Simulation summary

With HSE06, we obtain for DyZnPO (R-3m) (remark: 4f levels left out) a calculated band gap of 1.97 eV.